First-principles data

compound, symmetry, system, theory, remark, result, measured
IrSn2, "Im-3m, #229", -, r²SCAN, -, calculated bandgap 0.0 eV, "IrSn2 (Fm-3m): band gap 0 eV (a metal, no gap)"
TiB, Pnma, -, r²SCAN, -, shear modulus 202 GPa; E-modulus 462 GPa, Young's modulus 371 GPa
Tl4Y7UCl28, "P1, #1", "gap: HSE06, wavelength: 589, thickness: 500", r2SCAN+rVV10 with independent particles and HSE06's gap, -, linear absorption coefficient at a wavelength of 589 nm 0.00 per μm; maximum theoretical power conversion efficiency (PCE) of a solar absorber layer 500 nm thick 7.6 %; ion-clamped dielectric constant within the independent-particle approximation (IPA) 3.46, -
SiB31P32, R3m, -, r2SCAN+rVV10, -, formation enthalpy -0.4 eV atom⁻¹, -
Ge3SiO, "P3, #143", -, r²SCAN, -, formation enthalpy -0.8 eV atom⁻¹, -
LaNb8O14, "Pbam, #55", -, r²SCAN, -, crystallographic density D_x 6.51 g/cc; E_compound − E_competing phases 14 meV atom⁻¹; cohesive energy (E_coh) 6.92 eV atom⁻¹; DOS(E_F) 0.16 per eV per atom, -
Be2GeSiP4, I-42m, -, r2SCAN+rVV10, -, mean atomic volume 17 A^3/atom, -
RaSi3O7, "P2_1, #4", -, HSE, -, formation enthalpy -3.0 eV atom⁻¹, -
Li2Mg10N3F13, "I4/mmm, #139", -, r2SCAN+rVV10, -, mean atomic volume 10 A^3/atom, -
PtGaAl, F-43m, "(111) surface, sites: 2", "RPA, on RPBE's structures", -, adsorption energy of CO in the random phase approximation -0.34 eV, -
Bi3Fe5O12, Ia-3d, -, r2SCAN+rVV10, -, formation enthalpy -1.6 eV atom⁻¹, -
Cd4MnTeSe4, "I-4, #82", -, "r2SCAN+rVV10, without spin-orbit coupling, averaged at 300 K, over all directions", -, average hole effective mass 0.73 m0, -
NaMg2InTe4, "I-42m, #121", -, r2SCAN+rVV10, -, formation enthalpy -0.9 eV atom⁻¹, -
Sn(AsF6)2, "P2_13, #198", -, r²SCAN, -, net magnetization 0.0 μB/atom, -
CsCa8Ga9Ta2Si6TeO42, C2, -, GGA-PBEsol, -, bulk modulus K 97 GPa, -
Mo2P (dimolybdenum phosphide), "Pnma, #62", -, r²SCAN, -, crystallographic density D_x 8.42 g/cc; E_compound − E_competing phases 161 meV atom⁻¹; cohesive energy (E_coh) 5.20 eV atom⁻¹; DOS(E_F) 0.50 per eV per atom, -
Bi(HSeO3)(SeO3), "Cc, #9", -, r2SCAN+rVV10, -, mean atomic volume 14 A^3/atom, -
MgIn2SnN4, Pmn21, -, r2SCAN+rVV10, -, calculated E_g (direct) 0.86 eV, -
Ta12Au6N5, C2/m, -, r²SCAN, -, net magnetization 0.0 μB/atom, -
Na3YIn2S6, "C2/m, #12", -, r²SCAN, -, calculated E_g (direct) 2.59 eV; bandgap calculated with spin–orbit coupling (SOC) 2.51 eV, -
ordered ZnTe0.25Se0.25S0.5, "I-4, #82", -, HSE, -, calculated E_g (direct) 2.56 eV, -
(110)-oriented Zn4PSeSCl surface, "Pc, #7", -, r²SCAN, -, surface energy per unit area 0.4 J/m2, -
AlAsO4, P2/c, -, r2SCAN+rVV10, -, bulk modulus K 252 GPa, "AlAsO4 (trigonal, P3121): bulk modulus 36 GPa"
Li2Mo3S4, "P-1, #2", -, r²SCAN, -, formation enthalpy -1.0 eV atom⁻¹, -
(114)-oriented Rh2ZnTe surface, "I4/mmm, #139", -, r²SCAN, -, surface energy per unit area 0.4 J/m2, -
ordered Cs0.5K1.5SiAs2, "Pmma, #51", -, r2SCAN+rVV10, -, net magnetization 0.0 μB/atom, -
LiMg7Hg23BS32, P1, -, HSEsol, -, formation enthalpy -0.6 eV atom⁻¹, -
CsAlS2, C2/c, -, r²SCAN, -, crystallographic density D_x 2.97 g/cc; E_compound − E_competing phases -79 meV atom⁻¹; cohesive energy (E_coh) 4.10 eV atom⁻¹, -
Hf2Ta6N9, "P-6m2, #187", -, r²SCAN, -, mean atomic volume 12 A^3/atom, -
(102)-oriented La2BC surface, "P2_1/m, #11", -, r²SCAN, -, surface energy per unit area 0.6 J/m2, -
Mg3Al14O24, "Cm, #8", -, HSE, -, calculated bandgap 6.4 eV, -
Na2Dy2Cu4Sc2S9, "C2/m, #12", -, DD-RSH-CAM, 4f levels left out, calculated DD-RSH-CAM minimum direct gap minus fundamental gap 0.26 eV, -